{"formula": "bare (001) face of TiSi2 in the C54 structure versus a-SiO2 with an areal OH density of 4.1 nm⁻²", "case": "initial uptake of HfCl4 after the inhibitor butanal (100 Pa; a full layer wherever it stays), precursor at 10 Pa", "xc": "transition-state theory on optB88-vdW//r²SCAN+rVV10 (no better than guessing on published processes)", "remark": "r2SCAN+rVV10 missed its lab check on sticking probabilities; first steps on ideal surfaces, not a film's selectivity; one patch of a glass that a learned potential made; the slab has a lower form; this approach missed its lab check on selectivity; uptake on TiSi2(001) may be too low", "log₁₀(r(TiSi2(001))/r(SiO2)), T = 150 °C": 0.0}